First-principles data

* the reaction cyclo[C(CH2)CHCHCHCH]* → cyclo[C(CH)CHCHCHCH]* + H* on Ru(0001): harmonic transition-state theory on optB88-vdW//rev-vdW-DF2 (remark: the same calculation in rev-vdW-DF2 missed its lab check on barriers) log10 of the rate constant of the forward reaction in s⁻¹ at 200 °C 5.5, log10 of the rate constant of the forward reaction in s⁻¹ at 300 °C 6.8, log10 of the rate constant of the forward reaction in s⁻¹ at 400 °C 7.7, log10(k_rev/s⁻¹) at 300 °C, per site at unit coverages 8.2, log10 of the reactive sticking probability at 300 °C 0.0
* reaction Zr(CH3)(Cp)* → Zr(Cp)* + CH3* on Si-terminated ZrSi2(021) (axes c < a < b): harmonic transition-state theory on rev-vdW-DF2 (remark: this method missed its lab check on barriers) log10 of the rate constant of the forward reaction in s⁻¹ at 200 °C 11.2, log10 of the rate constant of the forward reaction in s⁻¹ at 300 °C 11.5, log10 of the rate constant of the forward reaction in s⁻¹ at 400 °C 11.7, log10(k_rev/s⁻¹) at 300 °C, per site at unit coverages 1.5
* the reaction Si(CH3)2(CHCH2)* → Si(CH3)2* + CH2CH* on Al-terminated θ-CuAl2(001): harmonic transition-state theory on RPBE//rev-vdW-DF2 log10 of the rate constant of the forward reaction in s⁻¹ at 200 °C 4.7, log10 of the rate constant of the forward reaction in s⁻¹ at 300 °C 6.2, log10 of the rate constant of the forward reaction in s⁻¹ at 400 °C 7.3, log10(k_rev/s⁻¹) at 300 °C, per site at unit coverages 2.4
* reaction Ti(CH3CH(CH3)O)4* → Ti(CH3CH(CH3)O)3(CH3C(CH3)O)* + H* on N/Ti-terminated TiN(100): harmonic transition-state theory on r2SCAN+rVV10//rev-vdW-DF2 (remark: the same calculation in rev-vdW-DF2 missed its lab check on barriers; the barrier may be too low, as DFT didn't follow the whole path) log10 of the rate constant of the forward reaction in s⁻¹ at 200 °C -5.8, log10 of the rate constant of the forward reaction in s⁻¹ at 300 °C -2.5, log10 of the rate constant of the forward reaction in s⁻¹ at 400 °C -0.2, log10(k_rev/s⁻¹) at 300 °C, per site at unit coverages 7.2, log10 of the reactive sticking probability at 300 °C 0.0
* conversion of adsorbed CCCHCHCCHO and adsorbed oxygen into adsorbed CCCHCHCCO and adsorbed OH on Mo(111): harmonic transition-state theory on optB88-vdW//rev-vdW-DF2 (remark: the same calculation in rev-vdW-DF2 missed its lab check on barriers) log₁₀(k_1/s⁻¹), forward step, per site with θ = 1 for each adsorbed reactant, T = 200 °C 2.2, log₁₀(k_1/s⁻¹), forward step, per site with θ = 1 for each adsorbed reactant, T = 300 °C 4.1, log₁₀(k_1/s⁻¹), forward step, per site with θ = 1 for each adsorbed reactant, T = 400 °C 5.5, log10(k_rev/s⁻¹) at 300 °C, per site at unit coverages 4.6
* OSiO* → SiO* + O* step on the Si-terminated PtSi(011) slab (axes b < a < c): harmonic transition-state theory on r2SCAN+rVV10//rev-vdW-DF2 (remark: the same calculation in rev-vdW-DF2 missed its lab check on barriers) log10 of the rate constant of the forward reaction in s⁻¹ at 200 °C -6.5, log10 of the rate constant of the forward reaction in s⁻¹ at 300 °C -3.1, log10 of the rate constant of the forward reaction in s⁻¹ at 400 °C -0.7
* reaction SiF* → F* + Si* on Si-terminated C54-TiSi2(111) precovered with 8.8 Si per nm², lateral cell area: 1.36 nm²: harmonic transition-state theory on RPBE//rev-vdW-DF2 log10 of the rate constant of the forward reaction in s⁻¹ at 200 °C 0.7, log10 of the rate constant of the forward reaction in s⁻¹ at 300 °C 2.8, log10 of the rate constant of the forward reaction in s⁻¹ at 400 °C 4.3, log10(k_rev/s⁻¹) at 300 °C, per site at unit coverages 3.2
* the reaction Si2H6* → 2 SiH3* on Si-terminated tetragonal WSi2(112): harmonic transition-state theory on optB88-vdW//rev-vdW-DF2 (remark: the same calculation in rev-vdW-DF2 missed its lab check on barriers) log10 of the rate constant of the forward reaction in s⁻¹ at 200 °C 5.3, log10 of the rate constant of the forward reaction in s⁻¹ at 300 °C 6.5, log10 of the rate constant of the forward reaction in s⁻¹ at 400 °C 7.3, log10(k_rev/s⁻¹) at 300 °C, per site at unit coverages -5.3, log10 of the reactive sticking probability at 300 °C -4.9
* SiCl2CH3(a) → CH3(a) + SiCl2(a) at the Si-terminated TaSi2(10-12) surface: harmonic transition-state theory on rev-vdW-DF2 (remark: this method missed its lab check on barriers) log10 of the rate constant of the forward reaction in s⁻¹ at 200 °C 4.1, log10 of the rate constant of the forward reaction in s⁻¹ at 300 °C 5.5, log10 of the rate constant of the forward reaction in s⁻¹ at 400 °C 6.5, log10(k_rev/s⁻¹) at 300 °C, per site at unit coverages 6.3
* Al(CH3)ClI dissociation into AlClI and CH3 on the Al-terminated (110) surface of γ-TiAl: harmonic transition-state theory on rev-vdW-DF2 (remark: this method missed its lab check on barriers) log10 of the rate constant of the forward reaction in s⁻¹ at 200 °C 8.8, log10 of the rate constant of the forward reaction in s⁻¹ at 300 °C 9.4, log10 of the rate constant of the forward reaction in s⁻¹ at 400 °C 9.8, log10(k_rev/s⁻¹) at 300 °C, per site at unit coverages 10.9, log10 of the reactive sticking probability at 300 °C 0.0
* elementary step CH2CH* + * → C2H2* + H* on Ni(111): harmonic transition-state theory on optB88-vdW//rev-vdW-DF2 (remark: the same calculation in rev-vdW-DF2 missed its lab check on barriers) log10 of the rate constant of the forward reaction in s⁻¹ at 200 °C 10.0, log10 of the rate constant of the forward reaction in s⁻¹ at 300 °C 10.5, log10 of the rate constant of the forward reaction in s⁻¹ at 400 °C 10.8, log10(k_rev/s⁻¹) at 300 °C, per site at unit coverages 4.7
* surface reaction MoNI3(ads) + H(ads) → MoNI2(ads) + HI(ads) on Mo/N-terminated β-Mo2N(001): harmonic transition-state theory on optB88-vdW//rev-vdW-DF2 (remark: the same calculation in rev-vdW-DF2 missed its lab check on barriers; the program warned about an electronic state; the barrier may be far too high, as the path may not begin at the reactant's lowest pose; no saddle, and the path may rise further) log₁₀(k_1/s⁻¹), forward step, per site with θ = 1 for each adsorbed reactant, T = 200 °C -20.8, log₁₀(k_1/s⁻¹), forward step, per site with θ = 1 for each adsorbed reactant, T = 300 °C -15.2, log₁₀(k_1/s⁻¹), forward step, per site with θ = 1 for each adsorbed reactant, T = 400 °C -11.2, log10(k_rev/s⁻¹) at 300 °C, per site at unit coverages 0.9